| Formula | Case | Theory | Remark | Result |
|---|---|---|---|---|
| bare Pt(111) substrate | ordered monolayer of the thiol C12H23F3S (R-SH → RS* + ½ H2, R = 12,12,12-trifluorododecyl), 3.75 molecules per nm², 1 per cell | optB88-vdW on rev-vdW-DF2 geometries | not checked against measurements | reaction energy per molecule (from the uncoated surface and the gas, negative if favourable) -2.96 eV |
| bare Cu(100) substrate | ordered monolayer of the alcohol C10H5F17O (R-OH → RO* + ½ H2, R = 1H,1H,2H,2H-perfluorodecyl), 2.25 molecules per nm², 1 per cell | rev-vdW-DF2 | not checked against measurements | reaction energy per molecule (from the uncoated surface and the gas, negative if favourable) -1.04 eV; reaction energy per area (from the uncoated surface and the gas, negative if favourable) -2.3 eV/nm²; work function of the uncoated surface 4.81 eV |
| bare Ru(10-10) | ordered monolayer of the phosphonic acid C12H27O3P (R-PO(OH)2 → RPO3H* + ½ H2, R = dodecyl), 4.36 molecules per nm², 1 per cell | r2SCAN+rVV10 on rev-vdW-DF2 geometries | not checked against measurements | reaction energy per molecule (from the uncoated surface and the gas, negative if favourable) -3.53 eV; work function of the uncoated surface 4.83 eV |
| adsorbate-free AlN(10-10) | ordered monolayer of the alcohol C10H5F17O (R-OH → RO* + H*, R = 1H,1H,2H,2H-perfluorodecyl, H* on a surface anion), 2.59 molecules per nm², 2 per cell | BEEF-vdW on rev-vdW-DF2 geometries | not checked against measurements | reaction energy per molecule (from the uncoated surface and the gas, negative if favourable) -3.85 eV |
| bare W(110) substrate | ordered monolayer of the thiol C11H25NS (R-SH → RS* + ½ H2, R = 11-aminoundecyl), 4.04 molecules per nm², 2 per cell | rev-vdW-DF2 | not checked against measurements | reaction energy per molecule (from the uncoated surface and the gas, negative if favourable) -3.36 eV; reaction energy per area (from the uncoated surface and the gas, negative if favourable) -13.6 eV/nm²; work function of the uncoated surface 5.07 eV |
| bare Ag(111) substrate | ordered monolayer of the carboxylic acid C11H5F17O2 (R-COOH → RCOO* + ½ H2, R = 1H,1H,2H,2H-perfluorodecyl), 2.78 molecules per nm², 1 per cell | optB88-vdW on rev-vdW-DF2 geometries | not checked against measurements | reaction energy per molecule (from the uncoated surface and the gas, negative if favourable) -1.45 eV |
| hydroxylated wurtzite ZnO(0001), with 5.6 bridging OH per nm² | ordered monolayer of the silanetriol C18H40O3Si (O-H* + R-Si(OH)3 → O-Si(OH)2R* + H2O, R = octadecyl), 3.7 molecules per nm², 2 per cell | rev-vdW-DF2 | not checked against measurements; the polar slab has an unscreened field; the silanes aren't cross-linked; protons moved, so the layer isn't quite the equation's product; includes a rearrangement of the surface | reaction energy per molecule (from the uncoated surface and the gas, negative if favourable) -2.94 eV; reaction energy per area (from the uncoated surface and the gas, negative if favourable) -10.9 eV/nm² |
| 4H-SiC(0001) with one OH on every top-layer Si atom | ordered monolayer of the aminosilane C15H35NOSi (O-H* + R-SiMe2(NMe2) → O-SiMe2R* + HNMe2, R = 11-hydroxyundecyl), 2.44 molecules per nm², 1 per cell | BEEF-vdW on rev-vdW-DF2 geometries | not checked against measurements; on the hexagonally stacked one of this polytype's two terraces | reaction energy per molecule (from the uncoated surface and the gas, negative if favourable) -0.51 eV |
| bare Al(111) substrate | ordered monolayer of the phosphonic acid C10H6F17O3P (R-PO(OH)2 → RPO3H* + ½ H2, R = 1H,1H,2H,2H-perfluorodecyl), 3.63 molecules per nm², 1 per cell | rev-vdW-DF2 | not checked against measurements; a thicker slab binds a little more weakly | reaction energy per molecule (from the uncoated surface and the gas, negative if favourable) -2.99 eV; reaction energy per area (from the uncoated surface and the gas, negative if favourable) -10.9 eV/nm² |
| bare tetragonal SrTiO3(001), SrO-ended | ordered monolayer of the thiol C18H38S (R-SH → RS* + H*, R = octadecyl, H* on a surface anion), 3.3 molecules per nm², 1 per cell | BEEF-vdW on rev-vdW-DF2 geometries | not checked against measurements | reaction energy per molecule (from the uncoated surface and the gas, negative if favourable) -2.37 eV |
| adsorbate-free GaN(10-10) | ordered monolayer of the phosphonic acid C6H6F9O3P (R-PO(OH)2 → RPO3H* + H*, R = 1H,1H,2H,2H-perfluorohexyl, H* on a surface anion), 3.04 molecules per nm², 1 per cell | optB88-vdW on rev-vdW-DF2 geometries | not checked against measurements; protons moved, so the layer isn't quite the equation's product | reaction energy per molecule (from the uncoated surface and the gas, negative if favourable) -5.97 eV |
| bare Rh(111) substrate | ordered monolayer of the thiol C7H8S (R-SH → RS* + ½ H2, R = benzyl), 4.6 molecules per nm², 2 per cell | BEEF-vdW on rev-vdW-DF2 geometries | not checked against measurements | reaction energy per molecule (from the uncoated surface and the gas, negative if favourable) -1.63 eV; work function of the uncoated surface 5.36 eV |
| adsorbate-free RuAl(110) | ordered monolayer of the phosphonic acid C18H39O3P (R-PO(OH)2 → RPO3H* + ½ H2, R = octadecyl), 3.99 molecules per nm², 1 per cell | optB88-vdW on rev-vdW-DF2 geometries | not checked against measurements; r2SCAN+rVV10's magnetism here may be an artefact | reaction energy per molecule (from the uncoated surface and the gas, negative if favourable) -4.07 eV |
| bare Ni(111) | ordered monolayer of the phosphonic acid C2H7O3P (R-PO(OH)2 → RPO3H* + ½ H2, R = ethyl), 4.81 molecules per nm², 1 per cell | BEEF-vdW on rev-vdW-DF2 geometries | not checked against measurements | reaction energy per molecule (from the uncoated surface and the gas, negative if favourable) -1.09 eV; work function of the uncoated surface 5.28 eV |
| bare rutile SnO2(110) | ordered monolayer of the sulfonic acid C12H26O3S (R-SO3H → RSO3* + H*, R = dodecyl, H* on a surface anion), 2.33 molecules per nm², 1 per cell | optB88-vdW on rev-vdW-DF2 geometries | not checked against measurements; sensitive to the slab's thickness | reaction energy per molecule (from the uncoated surface and the gas, negative if favourable) -4.33 eV |